Calculated properties

Calculations on AlCuTi2 in Pmmm with PET-OMat-S (machine-learned potential) yield an isotropic shear modulus μ (Hill approximation) of 53.56 GPa, a polycrystalline Young's modulus (Hill) of 138.9 GPa, a polycrystalline Poisson's ratio ν (Hill average) of 0.296, a longitudinal wave velocity of the polycrystalline aggregate of 6.032 km/s, a transverse elastic wave velocity in the polycrystal of 3.244 km/s and a Debye characteristic temperature from elastic data of 435.4 K. Calculations on sodium lanthanum titanate (NaLaTi2O6) in P4/mmm with SevenNet-0 (machine-learned potential) yield an isotropic shear modulus μ (Hill approximation) of 83.51 GPa, a polycrystalline Young's modulus (Hill) of 215.8 GPa, a C11 of 302.1 GPa, a C12 of 94.47 GPa, a C13 of 117.6 GPa and a C33 of 295.1 GPa.